Calculated properties

- RuIr2 (space group Immm), (110) surface: r2SCAN meta-GGA work function 5.37 eV
- orthorhombic BiSbSe3 (space group Pnma): HSE06 with spin-orbit coupling calculated band gap 0.96 eV
- tetragonal AlFe₃Mn₄ (space group P4mm): r2SCAN meta-GGA formation energy -0.04 eV/atom
- spinel CdY₂Se₄ (space group Fd-3m): HSE06 hybrid DFT calculated least direct gap 1.48 eV
- cubic Zr₃ScB (space group Pm-3m): r2SCAN meta-GGA volume 21.4 Å³/atom
- cubic V₂TiO₄ (space group Fd-3m), (331) surface plane: r2SCAN+U surface energy 1.77 J/m2
- cubic PdMgLiSb (space group F-43m): r2SCAN+rVV10 formation energy -0.48 eV/atom
- rhombohedral Sc₁₅Zn₈YO₃₂ (space group R-3m): HSE06 hybrid DFT density 4.43 g/cm³, energy above competing phases 48 meV/atom
- orthorhombic LaAsSe (space group Pnma): r2SCAN meta-GGA elongation of the equilibrium shape 1.01, flatness of the equilibrium shape 1.55, share of the equilibrium shape on its main form of face 57 %, mean surface energy of the equilibrium shape 0.563 J/m², formation energy of a 5 nm particle -1.654 eV per atom, sphericity of the equilibrium shape 0.86
- orthorhombic Ni₄Hf₃Ge₄ (space group Immm), (001) surface plane, no spin: r2SCAN meta-GGA surface energy 1.86 J/m2
- alpha-trigermanium tetranitride, manganese substituting for germanium: the study of a defect (r2SCAN, against HSE06's band edges) defect's formation energy in mid-gap, under the growth that favours it 1.80 eV
- monoclinic NbTa₂Se₂S₄ (space group Cm): vdW-DF3-opt2 net magnetic moment 0.00 μB/atom